Computed values

At the r2SCAN level, BaVCoP<sub>2</sub> (No. 119) (P = 3 GPa) shows a density of states within about 0.2 eV of the Fermi level of 0.585 states/eV per atom, a spin polarisation near the Fermi level of -31.04 % and a largest spin moment on one atom of 1.270 μB.
At the PBEsol level, MnTiVO4 (Cm) (+0.8% biaxial strain in the (010) plane) shows a spin polarisation near the Fermi level of -57.93 %, a largest spin moment on one atom of 4.162 μB, an energy relative to the unstrained cell of 1.117 meV/atom and a mean in-plane stress, positive in tension of 2.548 GPa.
At the PBEsol level, PuGe<sub>3</sub> (No. 221) (remark: not the ground state) shows a formation energy of -0.53 eV per atom.
According to PBEsol, TaWIr<sub>3</sub>Co<sub>3</sub> (No. 38) has a net magnetic moment of 0.05 μB per atom.